Computed values

| compound | space group | system | method | remark | result |
|---|---|---|---|---|---|
| PbH3BrClF | Pnma | constrained to the SnH3BrClF lattice | HISS | - | me* 1.41 m_0 |
| K2UBr6 | Fm-3m | - | r²SCAN | doubtful | electronic density of states near the Fermi level (within about 0.2 eV) 0.915 states/eV per atom; spin polarization ratio near the Fermi energy 100 % |